{"compound": "BeZnS2", "space_group": "Pna21", "system": "(100) surface, 15.5 Å film", "method": "HSE06", "surface energy σ [J/m^2]": 0.5}
{"compound": "orthorhombic GaZn3Cu", "space_group": "Cmcm, No. 63", "system": "(0 1 0) surface plane, d_slab = 23.0 Å", "method": "PET-MAD-S 1.6 (machine-learned potential)", "surface energy σ [J/m^2]": 1.0}
{"compound": "Cs2CuAuCl2Br4", "space_group": "I4/mmm", "system": "(100) surface, 11.2 Å film", "method": "r2SCAN+D3(BJ)+SOC", "surface energy σ [J/m^2]": 0.2}
{"compound": "rhombohedral GdKS2", "space_group": "R-3m, No. 166", "system": "(11-20) surface plane, d_slab = 6.1 Å", "method": "PBEsol", "surface energy σ [J/m^2]": 0.8}
{"compound": "double perovskite TiZnLa2O6", "system": "(0 1 0) surface plane, d_slab = 8.4 Å", "method": "HSE06", "surface energy σ [J/m^2]": 1.0}
{"compound": "tetragonal InPt2Mg", "space_group": "I4/mmm, No. 139", "system": "(1 0 0) surface plane, d_slab = 8.3 Å", "method": "HSE06", "remark": "doubtful: it includes the strain energy of another functional's geometry", "surface energy σ [J/m^2]": 1.2}
{"compound": "monoclinic In2Au6Pd", "space_group": "C2/m, No. 12", "system": "(0 1 0) surface plane, d_slab = 4.1 Å", "method": "HSE06", "remark": "doubtful: it includes the strain energy of another functional's geometry", "surface energy σ [J/m^2]": 0.9}
{"compound": "tetragonal Ac2MgO4", "space_group": "I4/mmm, No. 139", "system": "(1 0 0) surface plane, d_slab = 7.9 Å", "method": "HSE06", "surface energy σ [J/m^2]": 1.0}